First-principles data

Al6C3N2 in R-3m, S_C center (6-fold site), site fraction 1/12 by SevenNet-l3i5 (machine-learned potential) => substitution energy 0.87 eV
Ca5Ge3O11 in P-1, Ga_Ge center (site 2 of 3), site fraction 1/6 by r2SCAN meta-GGA => substitution energy 2.34 eV